First-principles data

1. moly disilicide (space group I4/mmm), Nb hopping between interstitial positions: r²SCAN (remark: not checked against measurements; may not be converged with the cell's size) formation energy of the highest transition state for Nb migration, referenced to bulk Nb 8.77 eV
2. tantalum(III) nitride (space group P-62m), Re hopping between interstitial positions: PBEsol on r2SCAN geometries (remark: not checked against measurements; may not be converged with the cell's size) formation energy of the highest transition state for Re migration, referenced to bulk Re 11.54 eV
3. zirconium boride (space group P6/mmm), Cr hopping between interstitial positions: RPBE on r2SCAN geometries (remark: not checked against measurements; may not be converged with the cell's size) formation energy of the highest transition state for Cr migration, referenced to bulk Cr 10.39 eV
4. hafnium diboride (space group P6/mmm), Li hopping between interstitial positions: PBEsol on r2SCAN geometries (remark: not checked against measurements; may not be converged with the cell's size) formation energy of the highest transition state for Li migration, referenced to bulk Li 7.35 eV